Calculated properties

Formula; Case; Method; Remark; Result
bare (111)-oriented rhodium surface; ordered monolayer of the alcohol C10H5F17O (R-OH → RO* + ½ H2, R = 1H,1H,2H,2H-perfluorodecyl), packing density 2.3 molecules/nm², 1 per supercell; rev-vdW-DF2; -; "number of gauche torsions along the tails, Ng 0 per cell; average number of bonds formed with the substrate 3 per molecule; average distance from the adsorbate's O to the surface Rh atoms it is bonded to 2.14 Å"
amorphous In-Ga-Zn oxide (In:Ga:Zn = 1:3:2); "Zn atom (neighbours O at 1.95, 1.97, 1.98 and 2.13 Å; nearest metal Ga at 2.95 Å; 2.15 Å from the defect) at interstitial H (charge +1; as a hydroxyl; nearest metals Zn at 2.2 Å, Zn at 2.4 Å, In at 2.6 Å, Zn at 2.6 Å and Ga at 2.9 Å)"; r2SCAN ΔSCF; "not checked against measurements; a learned potential made the glass; without the cell's charged background, about 0.2 eV higher per unit of positive charge"; Zn 2p core-level binding energy shift relative to the Zn average in the defect-free film 0.35 eV
β-gallia; Zr_Ga–V_O center, with the Ga site 6-coordinated by O (⟨d⟩ = 2.00 Å) and the O site 3-coordinated by Ga (⟨d⟩ = 1.87 Å), net spin moment 0 μ_B at q = +1, 1 μ_B at q = 0; DD-r2SCAN; the pair isn't bound at some charges; "generalised configuration coordinate offset ΔQ between the +1 and 0 charge states 4.21 amu^½ Å; largest atomic displacement between the +1 and 0 charge states 0.34 Å"
CH3CHCHC(CH3)O* → CH3CCHC(CH3)O* + H* on the Al-terminated Ni2Al3(10-11) surface; -; harmonic transition-state theory on r2SCAN+rVV10//rev-vdW-DF2; the same calculation in rev-vdW-DF2 missed its lab check on barriers; "decadic logarithm of the forward rate coefficient in s⁻¹ at 200 °C -2.7; decadic logarithm of the forward rate coefficient in s⁻¹ at 300 °C 0.0; decadic logarithm of the forward rate coefficient in s⁻¹ at 400 °C 1.9; log10(k_rev/s⁻¹) at 300 °C, per site at unit coverages 2.3; log10 of the reaction probability per gas-surface collision at 300 °C 0.0"